DFT results

Crystal & Symmetry & Case & experiment & Method & Result \\
\hline
Mg3TiO2(BO3)2 & Pmc21 & - & Mg3TiO2(BO3)2 (warwickite, Pnma): density 3.35 g/cm³ & r2SCAN+rVV10 & density 3.36 g/cm³; energy above competing phases 9 meV/atom; cohesive energy 6.29 eV/atom \\
D0a MoNi3 & - & - & - & r2SCAN+rVV10 & density 9.87 g/cm³; energy above competing phases -16 meV/atom; cohesive energy 5.24 eV/atom; states at Fermi level 0.75 per eV per atom \\
rhombohedral Ba3Y4O9 & No. 155 & - & - & r2SCAN+rVV10 & density 5.60 g/cm³; energy above competing phases 31 meV/atom; cohesive energy 6.62 eV/atom \\
Na2Ni3O5 & C2/m & - & - & r2SCAN+U & density 5.23 g/cm³; energy above competing phases 42 meV/atom; states at Fermi level 0.19 per eV per atom \\
tetragonal AuInSe2 & No. 122 & - & - & r2SCAN+rVV10 & density 7.15 g/cm³; energy above competing phases 102 meV/atom; cohesive energy 3.28 eV/atom; states at Fermi level 0.01 per eV per atom \\
hexagonal La5Pb3C & No. 193 & - & - & r2SCAN meta-GGA & density 7.86 g/cm³; energy above competing phases 37 meV/atom; cohesive energy 4.67 eV/atom; states at Fermi level 0.74 per eV per atom \\
HfTi2 & Cmcm & no spin & - & r2SCAN meta-GGA & density 7.99 g/cm³; cohesive energy 5.21 eV/atom; states at Fermi level 0.867 per eV per atom \\
cubic iridium triarsenide & No. 204 & - & density 9.12 g/cm³ (skutterudite) & r2SCAN meta-GGA & density 8.97 g/cm³; energy above competing phases -79 meV/atom; cohesive energy 4.43 eV/atom \\